Computed values

orthorhombic Y2InAl2 intermetallic (Cmmm, orthorhombic)
functional: r2SCAN
states at the Fermi level: 0.52 per eV per atom

monoclinic La5Cu2Zn5 intermetallic (C2/m, monoclinic)
functional: r2SCAN
states at the Fermi level: 0.95 per eV per atom

hexagonal hafnium iron aluminum germanide (Hf3FeAl3Ge2) (P-62m, hexagonal)
functional: r2SCAN
states at the Fermi level: 0.53 per eV per atom

orthorhombic lithium copper plutonium oxide (LiCuPu2O8) (Cmmm, orthorhombic)
functional: r2SCAN+U
states at the Fermi level: 0.033 per eV per atom